First-principles data

[HSE06+D3] C6H8N8O8 [C2/m]: electron band mass = 1.46 mₑ
[r2SCAN] PdCaO3 [P6_3mc] (remark: doubtful): electron band mass = 2.99 mₑ
[PBEsol+D3(BJ)] PbLa2I2 [R-3m], -0.5% biaxial strain in the (001) plane (remark: doubtful: the gap is so narrow that the bands may be inverted): electron band mass = 0.29 mₑ
[HSE06] 2H-BaNiO3 [P63/mmc] (remark: doubtful): electron band mass = 1.34 mₑ
[rMS-RPBEl] Ge2SeTe, 2D form: electron band mass = 0.10 mₑ
[LAK] WTiRb2N4 [I-4], +1% biaxial strain in the (001) plane: electron band mass = 0.58 mₑ
[HSE06] GaSrSiH [P3m1], +2.4% biaxial strain in the (10-10) plane: electron band mass = 0.26 mₑ
[LDA] SrLa2HfO6 [R-3]: electron band mass = 0.53 mₑ